| Formula | Space group | System | Method | Remark | Result |
|---|---|---|---|---|---|
| CCHC(O)CHCCHC* dissociation into CCHCCHCO* and CHC* on Ru(0001) | - | - | harmonic transition-state theory on r2SCAN+rVV10//rev-vdW-DF2 | the same calculation in rev-vdW-DF2 missed its lab check on barriers | base-10 logarithm of the forward reaction rate constant in s⁻¹ at 200 °C 1.4; base-10 logarithm of the forward reaction rate constant in s⁻¹ at 300 °C 3.6; base-10 logarithm of the forward reaction rate constant in s⁻¹ at 400 °C 5.1; 300 °C reverse rate constant per site at unit coverages, log10(k/s⁻¹) 3.0 |
| elementary step Ir(cyclo[C(CHCH<sub>3</sub>)CHCHCHCH])(COD)* → Ir(COD)* + cyclo[C(CHCH<sub>3</sub>)CHCHCHCH]* over Ir(211) | - | cod: 1,5-cyclooctadiene | optB88-vdW//rev-vdW-DF2 | this method puts whole depositions too far uphill | surface reaction energy ΔE, each adsorbate in its own cell -1.26 eV |
| HfO<sub>2</sub> | Pca2<sub>1</sub> | interstitial Si diffusion, path: the lowest for long-range travel along one line, charge +4 | HSE06 | a rival form or path lies close; not checked against measurements | migration volume (positive if pressure raises the barrier) -2.7 Å3; strain derivative of the migration barrier for biaxial strain in the (001) plane (tensile positive) 165 meV/%; slope of the hopping barrier versus tensile strain for uniaxial loading along [100] 100 meV/% |
| Li<sub>2</sub>AgIn | F-43m | at the r2SCAN equilibrium geometry | PBEsol | - | average Fermi velocity 10.7 ×10⁵ m/s |
| first transition state (TS1) along the pathway by which HF breaks the Ge–Si bond of GeH(SiH<sub>3</sub>)F-SiH<sub>3</sub> (a cluster representing SiGe) in water | - | 3 further explicit waters, etchant at 1 mol/L, associative path; at this point: Ge-F forms and 2 H transfers | ωB97M-V/SMD//B3LYP-D4 | - | Wiberg index of the scissile Ge–Si bond to the leaving group 0.97; IAO charge on the central Ge atom 0.55 e; IAO partial charge of the leaving silicon atom 0.43 e; forming-bond Ge–F Wiberg index 0.17 |
| sphalerite ZnTe | - | H interstitial next to a N dopant on a Te site, charge 0, C3v symmetry, local vibrational mode: the 3rd highest of 5, 2-fold degenerate | PBEsol at r2SCAN's lattice | - | harmonic wavenumber for a supercell of 64 lattice sites with single-k-point sampling 477 cm⁻¹ |
| hcp Sr | P63/mmc | r2SCAN structure | HSE06 + Boltzmann transport with a constant relaxation time | the same calculation in r2SCAN missed its lab check on Hall coefficients for a constant mean free path | ordinary low-field Hall coefficient R<sub>H</sub> for B ∥ a at 295 K (negative for electrons) 1.18 ×10⁻¹⁰ m³/C; 295 K low-field ordinary Hall coefficient (B along c, electrons negative, holes positive) 12.3 ×10⁻¹⁰ m³/C; orientation-averaged normal Hall coefficient at 295 K (low field, negative for n-type conduction) 4.89 ×10⁻¹⁰ m³/C |
| (101) surface of α-cristobalite SiO<sub>2</sub> with a single-silanol density of 4.9 nm⁻² | - | C atom (bonded to 2 H, O and C; one of 4 alike) of intact adsorbed Hf(OEt)4, surface coverage 0.61 nm⁻² | r2SCAN on r2SCAN+rVV10 geometries | at best metastable, as a reacted form is lower | ground-state Bader charge of C 0.49 e; Bader charge of C with the core hole (hole charge included) -0.57 e; increase in the adsorbate's Bader electron population with the core hole (an overestimate of the charge transfer) 0.06; full span of initial-state C 1s XPS shifts within the set of like atoms (highest − lowest) 0.09 eV |
| uncovered (110) surface of SnO<sub>2</sub> in the rutile structure | - | reaction Sn* + SiF4(g) → [1 Si in Sn's place]* + SnF4(g) at a top Sn atom (originally bonded to 5 O), periodic surface cell, 1.29 nm² in area | ωB97M-V//r2SCAN+rVV10 | not checked against measurements; sensitive to the slab's thickness | energy of reaction for the conversion 3.29 eV |
| the reaction AlClF2* → AlClF* + F* on Al-terminated Al3Ti(110) | - | - | harmonic transition-state theory on r2SCAN+rVV10//rev-vdW-DF2 | the same calculation in rev-vdW-DF2 missed its lab check on barriers | base-10 logarithm of the forward reaction rate constant in s⁻¹ at 200 °C 5.2; base-10 logarithm of the forward reaction rate constant in s⁻¹ at 300 °C 6.6; base-10 logarithm of the forward reaction rate constant in s⁻¹ at 400 °C 7.6; 300 °C reverse rate constant per site at unit coverages, log10(k/s⁻¹) 11.1; log10 γ at 300 °C, γ = reaction probability per gas-surface collision 0.0 |
| a-In<sub>2</sub>O<sub>3</sub> | - | O atom (bonded to 4 In at 2.11 to 2.29 Å), defect-free, melt-quenched sample 3 | HSE06 on r2SCAN geometries | such values missed their lab check; a learned potential made the glass; the sign means little, as η is near 1 | electric quadrupole coupling constant C_Q of the O-17 nucleus 2.93 MHz |
| clean (0001) face of Al<sub>2</sub>O<sub>3</sub> in the alpha phase | - | surface Al atom (bonded to 3 O, and to N of the adsorbate; 0.5 Å above the adsorbate-free surface's top heavy atom) beside reacted Ta(NMe2)5 (split into C8H24N4Ta (on Al and O) and C2H6N (on Al)), surface coverage 0.73 nm⁻² | r2SCAN+rVV10 | other products may be lower | min. Al-O bond distance 1.75 Å; longest Al–O bond length 1.78 Å; bond length between surface Al and adsorbate N 1.84 Å |
| a-TiO<sub>2</sub> (4.1 OH/nm²) | - | reaction C5H13O3Si* + H2 → C5H14O3Si + H* at a full inhibitor layer of trimethoxy(propyl)silane (bound by Si(nPr)(OMe)3 + H* → SiC5H13O2* + CH4O; 2.0 per nm²), cell footprint 1.46 nm², gas pressure set to 10 Pa | transition-state theory on rev-vdW-DF2//r2SCAN+rVV10 | r2SCAN+rVV10 missed its lab check on layers' densities and losses; one patch of a glass that a learned potential made; with estimated vibrations | Arrhenius activation energy for reaction from the adsorbed state (250 °C) 1.86 eV; common logarithm of the forward reaction rate coefficient (per second, from the adsorbed state) at 250 °C -6.7; log10 of the rate constant of the reverse reaction in s⁻¹ at 250 °C 12.0; log10 of the reactive sticking coefficient at 250 °C -21.2 |
| gas-phase dissociative electron attachment e⁻ + Ta(NtBu)(NMe2) → Ta(NtBu)⁻ + NMe2 | - | - | B2GP-PLYP-D3(BJ)//ωB97X-D3(BJ) | not checked against measurements; spin-contaminated | 0 K thermochemical limit for the reaction 3.63 eV |
| R-type WS<sub>2</sub> homobilayer with AbA BcB stacking | - | at 4 GPa vertical pressure, sites listed from the bottom up, capitals for anions | rev-vdW-DF2 | not checked against measurements | valence-band maximum (VBM) vs. vacuum above the slab -5.356 eV; E<sub>CBM</sub> − E<sub>vac</sub> (top side) -4.210 eV |
| anatase-type TiO<sub>2</sub> containing 1 titanium vacancy and 4 O-site F for every 8 formula units | - | most stable of the configurations tested, unstressed, P2 space group, axes in the ideal anatase setting with a ≤ b | r2SCAN+rVV10 | this method missed its lab check | soft-mode frequency ω<sub>s</sub> in the a direction 75 cm⁻¹; frequency of the b-polarised soft phonon 75 cm⁻¹; soft TO mode frequency for E ∥ c 351 cm⁻¹; soft-mode fraction of the ionic dielectric constant along a 0.10; fraction of the b-axis ionic permittivity due to the soft mode 0.10; proportion of the ionic dielectric response along c arising from the soft phonon 0.13 |
| O<sub>2</sub> on C(100)-(2×1):H with one H per dimer carbon | - | adsorbed as the whole molecule, 0.99 per square nanometre | r2SCAN+rVV10 | - | deformation energy of the surface 0.00 eV; adsorbate strain energy (distortion/interaction analysis) 0.00 eV; interaction energy of the deformed adsorbate and surface -0.11 eV; nonlocal dispersion contribution to the adsorption energy -0.08 eV; ΔZPE_ads 0.01 eV; maximum adsorbate vibrational wavenumber (harmonic approximation) 1611 cm⁻¹ |
| vacant O site near the boundary between non-crystalline Al<sub>2</sub>O<sub>3</sub> and non-crystalline In<sub>3</sub>GaZn<sub>2</sub>O<sub>8</sub> | - | 0.4 Å into the amorphous In3GaZn2O8 from interface 1, total charge 0, reaction: the O vacancy + H2 → 2 H on its cations | r²SCAN | one path at one site in one model; only H's modes are counted; not checked against measurements | zero-point energy contribution to the forward reaction barrier for hydrogen (¹H) -0.114 eV; ΔZPE of the forward barrier for D -0.080 eV; zero-point contribution to the barrier of the back reaction with hydrogen -0.106 eV; ΔE<sub>ZPE</sub>,rev (D) -0.075 eV; ZPE correction to the reaction energy (H) -0.008 eV; ZPE correction to the reaction energy (D) -0.006 eV |
| gas-phase reaction TaHF4 → TaF4 + H | - | - | ωB97M-V//PBE0-D3(BJ) | not checked against measurements | bond strength as the dissociation enthalpy at T = 298 K 285.4 kJ mol⁻¹; ΔG (298 K, 1 bar) 251 kJ mol⁻¹; ΔG (500 K, 1 bar) 227 kJ mol⁻¹; ΔG (700 K, 1 bar) 203 kJ mol⁻¹ |
| indium gallium oxide (amorphous, 2 In per 1 Ga) | - | O atom (bonded to 3 In; 2.82 Å from the defect) at interstitial H (charge -1; as a hydroxyl; nearest metals Ga at 2.4 Å, In at 2.7 Å, In at 2.8 Å, In at 2.8 Å and In at 3.2 Å) | HSE06 on r2SCAN geometries | such values missed their lab check; a learned potential made the glass; it may ionize in a larger cell; metals trap two of the electrons, and in HSE06 such forms are almost never as stable as charge +1 | electric quadrupole coupling constant C_Q of the O-17 nucleus 3.51 MHz |
| XeF<sub>2</sub> on an a-InGaZnO<sub>4</sub> surface with an OH density of 6.9 nm⁻² | - | adsorbed as the whole molecule, 0.86 per square nanometre | rev-vdW-DF2//r2SCAN+rVV10 | not checked against measurements; one small patch, and a learned potential made the glass; the surface is metastable, as it has a lower form; at best metastable, as a reacted form is lower in r2SCAN+rVV10 | adsorption energy, negative when adsorption is favourable -0.66 eV |
| H-covered Si(111) | - | reaction GaCl3(g) + H* → GaCl2* + HCl(g) (exchange with a surface group; the two bonds swap partners) at a surface Si atom, slab model with a 1.15 nm² lateral cell | transition-state theory on ωB97M-V//r2SCAN+rVV10 | not checked against measurements | log10 r (r in s⁻¹ per free site), from the gas phase at 1 Torr and 400 °C -5.7; log10 r (r in s⁻¹ per free site), from the gas phase at 1 Torr and 600 °C -3.8; log10 r (r in s⁻¹ per free site), from the gas phase at 1 Torr and 800 °C -2.6; log10 r (r in s⁻¹ per free site), from the gas phase at 1 Torr and 1000 °C -1.7; log10(k/s⁻¹) from the adsorbed state at 400 °C 1.4; log10(k/s⁻¹) from the adsorbed state at 600 °C 4.1 |
| SrZrO<sub>3</sub> perovskite | - | space group Pnma, zero stress, pseudocubic axes with a ≤ b ≤ c | r2SCAN+rVV10 | not checked against measurements; from finite fields, so perhaps 2-3% low | electronic dielectric constant along a 4.23; ε<sub>∞</sub> along b 4.26; high-frequency relative permittivity parallel to the c axis 4.26 |
| BN | F-43m | γ-line for a rigid shift of 1/2[1-10] on the (111) plane, shuffle set, ε<sub>xx</sub> = ε<sub>yy</sub> = −2% with x and y in the slip plane | LDA on r2SCAN geometries | not checked against measurements | unstable stacking energy, atoms relaxed laterally as well as along the fault normal 6838 mJ/m² |